First-principles data

CsRbK2Lu4P4O2 in Amm2
functional: r2SCAN
V/N: 25.5 Å3/atom

A15 Nb3Pt in Pm-3n, Be substituting for Pt, 1 in 8
functional: r2SCAN+SOC
DOS near EF (about ±0.4 eV): 0.916 states/eV per atom

HfAuIn in Cmcm, (001) surface, 8.4 Å film
functional: PBEsol
surface energy per unit area: 1.43 J m-2

CuBaGe3, slab model of the (100) surface, around 9 Å in thickness, indices relative to the ordered structure's axes, outermost Cu exchanged for Au
functional: PBEsol
remark: doubtful
DOS near EF (about ±0.2 eV): 0.285 states/eV per atom

ZnCuPt2Sc4(11-20) surface in R-3m, No. 166, film 11.5 angstroms in thickness
functional: HISS
remark: doubtful: it includes the strain energy of another functional's geometry
surface energy per unit area: 1.38 J m-2

ordered NiTe0.5Se1.5 in R-3m, No. 166, free-standing 2D crystal, thickness 1 layer
functional: LDA
calculated bandgap: 0.00 eV

ZnAgCuBr4 in P222, No. 16
functional: DSH
calculated bandgap: 4.14 eV

ilmenite nickel(II) titanate in R-3, No. 148, Sc incorporated on the Ti sublattice, on 1 of 8 sublattice sites
functional: LDA
remark: not the ground state; doubtful: it includes the strain energy of another functional's geometry
substitutional energy: 0.52 eV

Na2TeI6 in R-3
functional: r2SCAN+D3(BJ)
remark: doubtful
harmonic mean of the directional hole effective masses: 1.385 m_0

GaPd6La2 in C2/m, No. 12
functional: MACE-MPA-0 (machine-learned potential)
V/N: 19.5 Å3/atom

α-VSr2O4 in I4/mmm, No. 139, Cd incorporated on the Sr sublattice, on 1 of 10 sublattice sites
functional: PBEsol
DOS near EF (about ±0.4 eV): 0.287 states/eV per atom
spin polarisation of the electronic states near the Fermi level: 71.02 %
M_tot per cell: 4.215 μ_B
largest atomic spin magnetic moment: 0.635 μ_B

Sr4Ni4Sb3AsN2 in P1
functional: MACE-MPA-0 (machine-learned potential)
polycrystalline transverse sound velocity: 1.811 km s⁻¹
ΘD (elastic): 218.4 K

SnCa4P(1 0 1) surface in P4/mmm, No. 123, film 8.2 angstroms in thickness
functional: PBEsol
work function Φ: 2.10 eV

Hf4ScN4(0 0 1) surface in I4/m, No. 87, film 4.5 angstroms in thickness
functional: PBEsol
work function Φ: 2.59 eV

AgAuSc, slab model of the (110) surface, approximately 7 Å thick, with Cd on the outermost Ag sites
functional: OFR2
DOS near EF (about ±0.2 eV): 0.552 states/eV per atom

IrLaSiP in P4/nmm, No. 129, neutral Si antisite on the Ir site, 32-atom supercell, referenced to the pure elements
functional: HSE06
remark: doubtful: it includes the strain energy of another functional's geometry
E_form: 2.79 eV

Cd2GeSe4(1 0 1) surface in I-42m, No. 121, film 21.0 angstroms in thickness
functional: r2SCAN+rVV10
remark: doubtful: it includes the strain energy of another functional's geometry
surface energy per unit area: 0.37 J m-2

ordered Cd0.25Zn0.75Se0.125S0.125Te0.75 in Cm, No. 8
functional: PBEsol
calculated bandgap: 0.78 eV

YbPdCu4 in F-43m, Pt substituting for Cu, 1 in 16
functional: r2SCAN
remark: doubtful
DOS near EF (about ±0.4 eV): 2.377 states/eV per atom

antiperovskite AlSm3C
functional: PBEsol
DOS near EF (about ±0.4 eV): 4.289 states/eV per atom
spin polarisation of the electronic states near the Fermi level: 75.95 %
largest atomic spin magnetic moment: 5.295 μ_B

SnGe3Si10 in R3m, No. 160, Sb incorporated on the Ge sublattice (site 2 of 3), on 1 of 9 sublattice sites
functional: r2SCAN
lattice parameter a: 3.944 angstrom
lattice parameter c: 67.95 angstrom
⟨d⟩ from the doped site to its 4 NNs: 2.592 angstrom
relative variation of the volume per atom: 1.077 %

2H-gallium(II) sulfide, Si incorporated on the Ga sublattice, on 1 of 16 sublattice sites
functional: PET-OMat-S+D3(BJ) (machine-learned potential)
substitutional energy: 0.90 eV

CuNaBrI(11-20) surface in P3m1, No. 156, film 10.8 angstroms in thickness
functional: BEEF-vdW
calculated bandgap: 1.84 eV

In4Ga2P5As in Cm, neutral P vacancy (site 5 of 5), 36-atom cell, from the pure elements
functional: HSE06
remark: doubtful: it includes the strain energy of another functional's geometry
E_form: 3.24 eV